Simulation summary

r2SCAN+rVV10 shifted to the HSE06 gap run on HgAs2S4 in C2/m, monoclinic finished: n(589 nm, E ⊥ ab) = 3.36, refractive index along the a axis at 589 nm = 3.84, refractive index at 589 nm for light polarized along b = 4.28
r2SCAN+U shifted to the HSE06 gap run on Co3Mn3V2O16 in P1, triclinic finished: index of refraction along c at a wavelength of 589 nm = 2.89, refractive index for 589 nm light polarised at an angle of 10° to the b-axis = 3.02, 589 nm refractive index along an indicatrix axis inclined at 40° to a = 3.13
r2SCAN+rVV10 shifted to the HSE06 gap run on C4H6FN3Zn in I-42d, tetragonal finished: real part of the refractive index at 589 nm with the electric field perpendicular to c = 1.65, index of refraction along c at a wavelength of 589 nm = 1.67
r2SCAN+rVV10 shifted to the HSE06 gap run on Tl3AsS4 in Pnma, orthorhombic finished: refractive index along the a axis at 589 nm = 2.96, refractive index at 589 nm for light polarized along b = 2.89, index of refraction along c at a wavelength of 589 nm = 2.94; vs measured: refractive index = 2.825 (at 633 nm), refractive index = 2.825 (at 633 nm, along c)
r2SCAN+rVV10 shifted to the HSE06 gap run on Rb2MnTe2 in Ibam, orthorhombic finished: refractive index along the a axis at 589 nm = 2.22, refractive index at 589 nm for light polarized along b = 2.24, index of refraction along c at a wavelength of 589 nm = 2.38
r2SCAN+rVV10 shifted to the HSE06 gap run on C6H6ClN3 in P2_1/c, monoclinic finished: 589 nm refractive index along an indicatrix axis inclined at 31° to a = 1.56, refractive index at 589 nm for light polarized along b = 1.87, refractive index at 25° from [001] at a wavelength of 589 nm = 2.16
r2SCAN+U shifted to the HSE06 gap run on Bi2NiMnO6 in C2/c, monoclinic finished: refractive index along the a axis at 589 nm = 2.77, refractive index at 589 nm for light polarized along b = 2.84, n(589 nm, E ⊥ ab) = 2.85
r2SCAN+rVV10 shifted to the HSE06 gap run on C12H23Al2NO in P-1, triclinic finished: 589 nm refractive index along an indicatrix axis inclined at 36° to a = 1.56, refractive index at 20° from [001] at a wavelength of 589 nm = 1.70, refractive index for 589 nm light polarised at an angle of 23° to the b-axis = 1.76
r2SCAN shifted to the HSE06 gap run on Li3TlRh2O6 in C2/m, monoclinic finished: n(589 nm, E ⊥ ab) = 2.23, refractive index along the a axis at 589 nm = 2.63, refractive index at 589 nm for light polarized along b = 2.69
r2SCAN+rVV10 shifted to the HSE06 gap run on Np2O5Cl4 in P-1, triclinic finished: 589 nm refractive index along an indicatrix axis inclined at 35° to a = 2.01, refractive index at 13° from [001] at a wavelength of 589 nm = 2.55, refractive index for 589 nm light polarised at an angle of 46° to the b-axis = 2.80
r2SCAN shifted to the HSE06 gap run on Li2Ti3O7 in P21/m finished: 589 nm refractive index along an indicatrix axis inclined at 21° to a = 2.11, refractive index at 589 nm for light polarized along b = 2.12, refractive index at 14° from [001] at a wavelength of 589 nm = 2.19
r2SCAN shifted to the HSE06 gap run on Na2ZnPd2O6 in C2/m, monoclinic finished: n(589 nm, E ⊥ ab) = 2.20, refractive index at 589 nm for light polarized along b = 2.62, refractive index along the a axis at 589 nm = 2.64
r2SCAN+U shifted to the HSE06 gap run on FeV2O6 in P1, triclinic finished: refractive index at 17° from [001] at a wavelength of 589 nm = 1.64, 589 nm refractive index along an indicatrix axis inclined at 20° to a = 1.93, refractive index at 589 nm nearly normal to the ac plane = 2.09
r2SCAN+U+rVV10 shifted to the HSE06 gap run on Rb2AgVBr6 in C2/m, monoclinic finished: 589 nm refractive index along an indicatrix axis inclined at 3° to a = 2.00, refractive index at 589 nm for light polarized along b = 2.01, n(589 nm) nearly ⊥ ab = 2.37
r2SCAN shifted to the HSE06 gap run on ZnBeSe2 in I-42d, tetragonal finished: real part of the refractive index at 589 nm with the electric field perpendicular to c = 2.54, index of refraction along c at a wavelength of 589 nm = 2.50
r2SCAN shifted to the HSE06 gap + SOC run on Ba3Pb2(BO3)3Br in C222_1, orthorhombic finished: refractive index along the a axis at 589 nm = 1.99, refractive index at 589 nm for light polarized along b = 1.99, index of refraction along c at a wavelength of 589 nm = 2.01
r2SCAN shifted to the HSE06 gap run on Li4Pu3AsS8 in R-3m finished: real part of the refractive index at 589 nm with the electric field perpendicular to c = 3.12, index of refraction along c at a wavelength of 589 nm = 2.61
r2SCAN+rVV10 shifted to the HSE06 gap run on Cs2OsBr5Cl in I4mm, tetragonal finished: real part of the refractive index at 589 nm with the electric field perpendicular to c = 2.10, index of refraction along c at a wavelength of 589 nm = 2.21
r2SCAN+U+rVV10 shifted to the HSE06 gap run on RbFeBr4 in P2_1/m, monoclinic finished: refractive index at 40° from [001] at a wavelength of 589 nm = 1.87, refractive index at 589 nm for light polarized along b = 1.88, 589 nm refractive index along an indicatrix axis inclined at 50° to a = 1.90
r2SCAN shifted to the HSE06 gap run on Bi2MgS4 in C2/m, monoclinic finished: n(589 nm) nearly ⊥ ab = 3.17, 589 nm refractive index along an indicatrix axis inclined at 9° to a = 3.25, refractive index at 589 nm for light polarized along b = 3.39
r2SCAN+rVV10 shifted to the HSE06 gap run on C16H14K2N6O5 in C2, monoclinic finished: refractive index at 589 nm for light polarized along b = 1.72, refractive index at 38° from [001] at a wavelength of 589 nm = 1.76, 589 nm refractive index along an indicatrix axis inclined at 22° to a = 1.89
r2SCAN+rVV10 shifted to the HSE06 gap run on Tl2SnCl4F2 in C2/m, monoclinic finished: 589 nm refractive index along an indicatrix axis inclined at 12° to a = 1.91, refractive index at 589 nm for light polarized along b = 1.94, refractive index at 54° from [001] at a wavelength of 589 nm = 1.95
r2SCAN shifted to the HSE06 gap run on BaAg2GeF8 in P2/m, monoclinic finished: refractive index at 26° from [001] at a wavelength of 589 nm = 1.55, refractive index at 589 nm for light polarized along b = 1.56, 589 nm refractive index along an indicatrix axis inclined at 34° to a = 1.57
r2SCAN+rVV10 shifted to the HSE06 gap run on GaTeSe2 in P1, triclinic finished: 589 nm refractive index along an indicatrix axis inclined at 47° to a = 2.83, refractive index at 28° from [001] at a wavelength of 589 nm = 3.53, refractive index for 589 nm light polarised at an angle of 13° to the b-axis = 3.72
r2SCAN+U shifted to the HSE06 gap run on Ca2MnNb2O8 in C2/c, monoclinic finished: 589 nm refractive index along an indicatrix axis inclined at 31° to a = 2.10, refractive index at 589 nm for light polarized along b = 2.13, refractive index at 32° from [001] at a wavelength of 589 nm = 2.18
r2SCAN shifted to the HSE06 gap run on Ag2CuAsO4 in P1, triclinic finished: refractive index at 59° from [001] at a wavelength of 589 nm = 2.28, refractive index for 589 nm light polarised at an angle of 33° to the b-axis = 2.35, 589 nm refractive index along an indicatrix axis inclined at 49° to a = 2.66
r2SCAN+U+rVV10 shifted to the HSE06 gap run on CsKFe2Cl8 in C2/m finished: refractive index along the a axis at 589 nm = 1.72, refractive index at 589 nm for light polarized along b = 1.74, n(589 nm, E ⊥ ab) = 1.76
r2SCAN+rVV10 shifted to the HSE06 gap run on BaCaMgP2 in Cmc2_1, orthorhombic finished: refractive index along the a axis at 589 nm = 3.19, refractive index at 589 nm for light polarized along b = 3.24, index of refraction along c at a wavelength of 589 nm = 3.12
r2SCAN+rVV10 shifted to the HSE06 gap run on Ba3GaAs3 in Cmce, orthorhombic finished: refractive index along the a axis at 589 nm = 3.68, refractive index at 589 nm for light polarized along b = 3.50, index of refraction along c at a wavelength of 589 nm = 3.49
r2SCAN shifted to the HSE06 gap run on CaMg2ZnF8 in Cmmm, orthorhombic finished: refractive index along the a axis at 589 nm = 1.41, refractive index at 589 nm for light polarized along b = 1.41, index of refraction along c at a wavelength of 589 nm = 1.43
r2SCAN+rVV10 shifted to the HSE06 gap run on K3Cu3Nb2S8 in C2/c, monoclinic finished: n(589 nm) nearly ⊥ ab = 2.31, 589 nm refractive index along an indicatrix axis inclined at 8° to a = 2.48, refractive index at 589 nm for light polarized along b = 2.60
r2SCAN+U shifted to the HSE06 gap run on Sr2CrMoO6 in P2_1/c, monoclinic finished: n(589 nm, E ⊥ ab) = 1.57, refractive index along the a axis at 589 nm = 2.08, refractive index at 589 nm for light polarized along b = 2.10